- 2H-MoTe2 (P63/mmc) with C on 2.08% of the Te sites (5.4×10²⁰ cm⁻³), bulk layered crystal, periodic array of neutral dopants, at the undoped r2SCAN+rVV10 lattice, no spin-orbit coupling: LAK on r2SCAN+rVV10 geometries (remark: not checked against measurements) calculated mean energy of the impurity band in the gap (above the valence band edge) 0.83 eV, calculated bottom of the impurity band in the gap (above the valence band edge) 0.79 eV, calculated top of the impurity band in the gap (above the valence band edge) 0.90 eV, filling of the impurity band in the gap 0.0 %, share on C of the impurity band in the gap 9 %, share on C's neighbors of the impurity band in the gap 11 %
- amorphous In-Zn oxide (In:Zn = 1:5), O atom (bonded to 3 Zn; 2.83 Å from the defect) at interstitial H (charge -1; as a hydroxyl; nearest metals Zn at 2.4 Å, Zn at 2.4 Å, In at 2.6 Å, Zn at 2.7 Å and In at 2.9 Å): LAK on r2SCAN geometries (remark: such values missed their lab check; a learned potential made the glass; it may ionize in a larger cell; metals trap two of the electrons, and in HSE06 such forms are almost never as stable as charge +1) quadrupole coupling C_Q of ¹⁷O 3.89 MHz
- the gas-phase ion-pair formation e⁻ + BH2(NiPr2) → BH(NiPr2)⁺ + H⁻ + e⁻: CCSD(T)//ωB97X-D3(BJ) (remark: not checked against measurements) thermochemical threshold energy at 0 K 9.62 eV
- amorphous In-Zn oxide (In:Zn = 1:1), O atom (bonded to 1 In and 3 Zn at 1.93 to 2.12 Å), defect-free, quenched sample 6: r²SCAN (remark: such values missed their lab check; a learned potential made the glass) quadrupole coupling C_Q of ¹⁷O -2.66 MHz, field-gradient asymmetry η 0.49
- amorphous GeSe, reaction Ge-Se + NH3 → Ge-NH2 + H-Se of one molecule with one Ge-Se bond, at one 2.51 Å bond picked for a low product, with the attacked Ge bonded to 3 Se, and the leaving Se to 2 Ge at an angle of 101° to the bond: transition-state theory on r2SCAN+rVV10 (remark: not checked against measurements; a learned potential made the glass; the attacked bond doesn't fully break; no tunnelling or back reaction) log10 of the prefactor in s⁻¹ (including the zero-point term, 900 °C) 13.7
- OH-terminated a-SiO<sub>2</sub>, 4.1 OH/nm², etch step (*O)2SiF2 + HF(g) + NH3(g) → (*O)SiF3 + *OH + NH3(g) (HF breaking the Si-O back bond, with NH3 as the proton's relay), Si site, starting bonds (Å): F 1.58, F 1.58, O 1.59, O 1.61, cell 1.45 nm²: ωB97M-V//r2SCAN+rVV10 (remark: not checked against measurements; a better way to the gas may need less; one patch of a glass that a learned potential made; one site of one small amorphous model; the product is barely a minimum; the reference surface relaxed to a lower form; the surface is metastable, as it has a lower form) desorption energy of the gaseous product 0.75 eV
- F–H bond cleavage in HF* on Si-terminated tetragonal MoSi<sub>2</sub>(112) precovered to 16.9 F per nm², surface cell area 1.24 nm²: optB88-vdW//rev-vdW-DF2 (remark: the same calculation in rev-vdW-DF2 missed its lab check on clean surfaces' barriers; the surface itself rearranges; the layer has a lower arrangement that the search missed; the barrier may be too high, as the path starts above the reactants' lowest state; the layer rearranges into a higher form than its reference, and a lower one may exist; may include a further rebuilding of the surface) activation barrier from the adsorbed reactant 1.17 eV
- hydroxylated wurtzite ZnO(0001), with 5.6 bridging OH per nm², surface Zn atom (bonded to 4 O; 1.3 Å below the adsorbate-free surface's top heavy atom; one of 2 alike) beside the adsorbed product of the step O-H* + InCp → O-In* + CpH, coverage 0.92 per nm²: r2SCAN ΔSCF on r2SCAN+rVV10 geometries (remark: its lab check passed, but had no case like this; the slab has an unscreened polarization field; the slab's own field lowers the top's lines by roughly 0.2 eV against the substrate's; its calibration, in a metal, may not carry over; the product may have lower forms) core-level Zn 2p3/2 binding energy (from the vacuum level of the adsorbate-free surface, calibrated to one measured line) 1024.43 eV